Calculated properties

Crystal	Space group	System	Functional	V/N [A^3/atom]
As₂IrCoO₆	P4mm, no. 99	-	rev-vdW-DF2	11.5
CePtIn	P6̄2m, no. 189	+1% biaxial strain in the (0001) plane	PET-OMat-S (machine-learned potential)	23.1
Pb₂SnS₃	Immm, no. 71	-	r2SCAN	26.0
ordered Mg₀.₇₅Zn₀.₂₅O	Pmmm, no. 47	-	PBE	9.7